Computed values

ωB97X-D3(BJ) run on product complex of the gas-phase ligand exchange Ti(N(CH3)2)4 + AlH3 → TiH(N(CH3)2)3 + AlH2(N(CH3)2), singlet state finished: entropy with respect to the infinitely separated reactants (298 K, 1 bar) = -186.4 J/(mol K), length of the additional N-Al bond between the two reactants = 1.93 Å, Mayer bond order (MBO) of the additional N–Al bond linking the reactants = 0.64, net charge of the first reactant fragment from Hirshfeld population analysis = 0.17 e
vdW-DF2 run on tBuNH2 adsorbed on bare Mo(110), coverage 0.89 per nm², intact finished: shortest N_ads–Mo_surf bond distance = 2.45 Å
rev-vdW-DF2//r2SCAN+rVV10 run on clean Ge(001)-(2×1), reaction SiH2Cl2(g) → SiHCl2* + H* (dissociative adsorption) at neighbouring atoms of two dimers in one row (bare Ge and bare Ge), 2.56 nm² simulation cell (remark: r2SCAN+rVV10 missed its lab check on barriers) finished: activation barrier from the adsorbed state = 0.50 eV, apparent barrier referenced to separated reactants = 0.07 eV, barrier for the reverse reaction = 1.21 eV, Ea,overall (largest energy increase from any state to a later one) = 0.50 eV
PBE0-D3(BJ) run on gas-phase reaction Sb(OH)3 → Sb(OH)2 + OH (remark: not checked against measurements) finished: bond dissociation enthalpy at 298 K = 366.4 kJ mol⁻¹, ΔS_rxn at 298 K and 1 bar = 156 J/(mol K)
r2SCAN ΔSCF run on orthorhombic Hf0.5Zr0.5O2 between TiN(111) electrodes with 5.6 more O per nm², Ti atom (bonded to 1 O at 2.00 Å and 6 N at 2.12 to 2.23 Å; bonded to the added O; 2.5 Å into the electrode from the electrode's outer plane that the polarization points away from) at interstitial O (2.6 Å into the electrode from the electrode's outer plane that the polarization points towards) in a stack (remark: atoms' shifts narrowly missed their lab check; one small model of the interface; the oxide has a head-to-head domain wall) finished: EB(Ti 2p, with defect) − EB(Ti 2p, same atom without defect) = 0.36 eV
HSE06//r2SCAN+rVV10 run on hydroxylated monoclinic ZrO2(-111), with 4.5 bridging OH per nm², after replacing 1.5 OH per nm² by Br, reaction OH(surface) + 1/2 Br2(g) → Br(surface) + 1/2 O2(g) + 1/2 H2(g), 1.33 nm² cell (remark: not checked against measurements) finished: mean energy change of the reaction on going from zero to this coverage = 1.35 eV
PBE0-D3(BJ) run on gas-phase reaction Y(OMe)3 → YH(OMe)2 + HCHO (remark: not checked against measurements; the saddle lies below the separated products) finished: ΔH^‡(298 K), single step = 189.4 kJ mol⁻¹, Δ‡S (one step, 298 K, 1 bar) = -22 J/(mol K)
harmonic transition-state theory on RPBE//rev-vdW-DF2 run on reaction Al(C2H5)2(EtCp)* → Al(C2H5)2* + (EtCp)* on Al-terminated RuAl(100) (remark: no saddle, and the path may rise further) finished: decadic logarithm of the forward rate coefficient in s⁻¹ at 200 °C = 12.7, decadic logarithm of the forward rate coefficient in s⁻¹ at 300 °C = 12.7, decadic logarithm of the forward rate coefficient in s⁻¹ at 400 °C = 12.7, common logarithm of the rate constant of the back reaction in s⁻¹ per site, at 300 °C and unit coverages = 8.3, log10 of the reactive uptake coefficient per gas-surface collision at T = 300 °C = -8.3
HSE run on monoclinic HfO2 (P21/c), F on O's site next to Si on Hf's site, in its lowest form at each charge (remark: not checked against measurements) finished: minimum principal component of the elastic dipole tensor, charge state +1, Fermi level at the valence band maximum (positive for expansion) = -10.7 eV, middle principal elastic dipole moment at charge +1, Fermi level at VBM (sign convention: positive expands the crystal) = -9.6 eV, maximum eigenvalue of the elastic dipole tensor Pij for q = +1 and EF = E_VBM (positive = expansive) = 5.8 eV
CCSD(T)//ωB97X-D3(BJ) run on dissociative electron capture by gaseous RuI2(CO) to give RuI(CO)⁻ and atomic iodine (remark: not checked against measurements) finished: Eth (thermochemical, 0 K) = -0.28 eV
HSE06 on r2SCAN geometries run on low-density amorphous InGaZnO4 (4.75 g/cm³), Ga atom (neighbours O at 1.79, 1.80 and 1.84 Å; nearest metal Zn at 2.85 Å; 1.9 Å from the defect) at an O vacancy (charge +1; the missing O was bonded to 2 In and 1 Ga; nearest metals In at 1.6 Å, Ga at 1.9 Å, Zn at 2.5 Å, In at 2.8 Å and Ga at 3.0 Å) (remark: a learned potential made the glass; this form is never the stable one in HSE06) finished: s-projected atomic spin population (PAW sphere) = 0.022 electrons, np↑ − np↓ within the atomic PAW sphere = 0.058 electrons, net spin of d character in the atom's projector augmented-wave sphere = 0.017 electrons
r²SCAN run on amorphous In-Zn-O with In:Zn = 1:3, O atom (bonded to 4 Zn; 2.71 Å from the defect) at an O vacancy (charge 0; the missing O was bonded to 2 In and 2 Zn; nearest metals Zn at 1.5 Å, In at 1.9 Å, In at 2.4 Å, Zn at 2.6 Å and Zn at 3.0 Å) (remark: such values missed their lab check; a learned potential made the glass; it may ionize in a larger cell; includes a lasting rearrangement of the glass) finished: ¹⁷O C_Q = -2.76 MHz, asymmetry parameter of the nuclear quadrupole interaction = 0.24
HSE06 on r2SCAN geometries run on amorphous Ga-Zn-O with Ga:Zn = 5:1, Ga atom (bonded to 4 O; to 5 O without the defect; 2.20 Å from the defect) at an O vacancy (charge +2; the missing O was bonded to 4 Ga; nearest metals Ga at 1.9 Å, Ga at 2.1 Å, Ga at 2.2 Å, Ga at 2.4 Å and Ga at 3.6 Å) (remark: such values missed their lab check; a learned potential made the glass) finished: nuclear quadrupole coupling constant C_Q of ⁷¹Ga = 24.3 MHz
B3LYP-D4/C-PCM run on the second transition state in the aqueous cleavage of the Si-O bond of Si(CH3)(OH)2-OSiH3 (a cluster model of a low-k organosilicate) by OH⁻ with N(CH3)4⁺, 3 further explicit waters, etchant at 1 mol/L, its parts already together, associative path; at this point: Si-O breaks finished: d(Si–O) for the bond to the leaving group = 2.307 Å, magnitude of the unstable-mode frequency = 168 1/cm
detailed balance with unit sticking on rev-vdW-DF2 run on C2H6* on Si-terminated C54-TiSi2(111) (remark: this method missed its lab check on binding energies) finished: log10 k_des (s⁻¹) at 200 °C = 11.9, log10 k_des (s⁻¹) at 300 °C = 12.1, log10 k_des (s⁻¹) at 400 °C = 12.3
RPBE//rev-vdW-DF2 run on surface decomposition of CH3I* to CH3* + I* on the Si termination of TaSi2(10-12) (remark: not checked against measurements; the surface itself rearranges) finished: ΔEr (each adsorbed species calculated separately) = -1.29 eV
rev-vdW-DF2 run on Ni/Si-terminated NiSi(111) with one Si atom 0.3 Å below the surface replaced by H, axes b < a < c, H sits at the side of the vacancy, whose formation is included (remark: this method missed its lab check on pure metals) finished: substitution energy (H taken from gaseous ½ H2, Si returned to solid Si) = 1.00 eV, solute segregation energy (zero at the corresponding site 4.9 Å deep, negative where this site is more stable) = -0.67 eV
binary-encounter-Bethe (BEB) theory on Hartree-Fock orbitals with an ωB97M-V threshold run on gaseous GaMe3(OH2), name: aquatrimethylgallium (remark: not checked against measurements) finished: σ_ion (total, electron impact, 70 eV) = 14.6 Å², σ_ion (total, electron impact, 100 eV) = 14.3 Å², σ_ion (total, electron impact, 200 eV) = 11.5 Å², σ_ion (total, electron impact, 500 eV) = 6.95 Å², σ_ion (total, electron impact, 1000 eV) = 4.31 Å²
rev-vdW-DF2 run on Hdmap adsorbed on Al-terminated θ-CuAl2(001), Hdmap: 1-dimethylamino-2-propanol finished: smallest bond length between O of the adsorbate and Al of the surface = 2.03 Å, smallest bond length between N of the adsorbate and Al of the surface = 2.28 Å, longest C-C bond length in the adsorbate = 1.53 Å, C–O bond length in the adsorbate = 1.47 Å, r_max(C–N), adsorbate-internal bonds = 1.49 Å
ωB97M-V//PBE0-D3(BJ) run on gaseous Ru(allyl)2(CO)2 finished: multiplicity of the most stable spin state = 1
r2SCAN+rVV10 run on (110)-oriented silicon with hydrogen surface termination outside the reaction site, band of the Si-H stretch of SiH bonded to three Si (mixed with the Ge-H stretch of GeH3 bonded to Si; 2 modes per cell) at the reacting site before the step GeH3* → GeH* + H2(g) (at two bonded surface atoms (Si-GeH3 and Si-H)), slab model with a cell area of 1.3 nm² (remark: not checked against measurements; this method's intensities are noisy on Si and Ge, and weak ones by twofold or more) finished: infrared band strength per cell for out-of-plane polarisation = 7.0 km/mol
B3LYP-D4/C-PCM run on aqueous-phase rupture of the Si–O linkage by the HF/H3O⁺ pair in titanium silicate modeled as the cluster Si(OH)3-OTi(OH)3, associative reaction path, 1 M etchant as a preformed complex, 3 added explicit waters (remark: this method missed its lab check; the metal has fewer neighbors than in many solids, so may react far more easily than its film; the metal may hold too few waters; forms with a further bridge, which can be much lower, were left out) finished: free-energy increase ΔG at 25 °C between the two states identified by ωB97M-V as setting the barrier = 33.2 kJ mol⁻¹
r2SCAN+rVV10//rev-vdW-DF2 run on dissociation of adsorbed CH3NH into adsorbed CH2NH and H on Co(0001) (remark: the same calculation in rev-vdW-DF2 missed its lab check) finished: transition-state energy relative to the adsorbed reactant = 0.59 eV
r2SCAN+rVV10 run on wurtzite GaN with Lu on 33.3% of the cation sites, (0001) film at +3% biaxial strain, one quasi-random Ga32Lu16N48 cell (remark: not checked against measurements) finished: c-axis longitudinal acoustic velocity with piezoelectric stiffening = 5.63 km s⁻¹
B2GP-PLYP-D3(BJ)//ωB97X-D3(BJ) run on vapor-phase elimination of atomic Br from InF2Br to give InF2 (remark: not checked against measurements) finished: bond dissociation energy D_0 = 3.11 eV
B3LYP-D4/C-PCM with no outer waters run on [Fe(C2H5O7P2)(OH)(H2O)3]⁻ anion in water, octahedral, sextet, ligand bound by 2 phosphoryl O, protonated at alcohol O and phosphoryl O; ligand, in any protonation state: 1-hydroxyethane-1,1-diphosphonate finished: shortest bond length from Fe to the ligand's phosphoryl O = 1.951 Å, longest bond length from Fe to the ligand's phosphoryl O = 1.964 Å, Fe–O(hydroxo) bond length = 1.880 Å, shortest bond distance between iron and an aqua ligand = 2.178 Å, d_max(Fe–OH2) = 2.200 Å
LAK on r2SCAN geometries run on heavily Ge-doped ZnO (P6₃mc) at a doping level of 5.9×10²⁰ cm⁻³ (1.39% of Zn replaced), neutral dopants arranged periodically, fixed undoped r2SCAN cell, without spin-orbit interaction (remark: not checked against measurements) finished: EF − EC = 1.195 eV
a collision-limit estimate on PBE0-D3(BJ) with Lindemann falloff run on the gas-phase reaction TaCl4 → TaCl3 + Cl (remark: not checked against measurements; a ground state's spin is unsure) finished: log10 of an upper bound on the rate constant in s⁻¹ at 300 °C, in 100 Pa of N2 = -23.0
RPBE run on Ta2Si (I4/mcm), Ta on Si's site paired with one Si vacancy (remark: not checked against measurements) finished: Eb (positive means attraction) for Si vacancy and Ta on Si's site = 0.86 eV
PBEsol ΔSCF on r2SCAN+rVV10 geometries run on structurally distorted (100)-oriented cubic TaN with a bare surface, F atom (bonded to Ta of the surface; F-surface Ta 1.88 Å) of reacted hexafluorobutadiene (split into C4F2 (on N and Ta) and 4 × F (on Ta)), 0.65 nm⁻² coverage (remark: its lab check passed, but had no case like this; the thin slab distorts; the surface is metastable, as it has a lower form; the slab is probably too thin, so it may be 0.4 eV off; other products may be lower) finished: F 1s core-level binding energy relative to EF (calibrated against one experimental peak) = 684.61 eV
GGA-PBEsol run on RhSi (Pnma, No. 62) (remark: not checked against measurements) finished: SF, summed over both spins = 10.0 Å⁻², mean Fermi velocity vF = 3.40 ×10⁵ m/s, Fermi-level DOS per atom = 0.274 states/(eV atom)
transition-state theory with Eckart tunneling on CCSD(T)//ωB97X-D3(BJ) run on the gas-phase insertion MoOCl3 + SiCl2 → MoO(SiCl3)Cl2 (remark: the same calculation in ωB97M-V missed its lab check on rates; in ωB97M-V at 300 °C it's limited by collisions, so only an upper bound; overstated, as the saddle lies below the reactants; may be far slower at low pressure; its basis overbinds saddles with such heavy atoms, so the barrier is probably too low) finished: log10 k at 100 °C (high-pressure limit, k in cm³ molecule⁻¹ s⁻¹) = -9.6, log10 k at 200 °C (high-pressure limit, k in cm³ molecule⁻¹ s⁻¹) = -9.5, log10 k at 300 °C (high-pressure limit, k in cm³ molecule⁻¹ s⁻¹) = -9.5, log10 k at 400 °C (high-pressure limit, k in cm³ molecule⁻¹ s⁻¹) = -9.4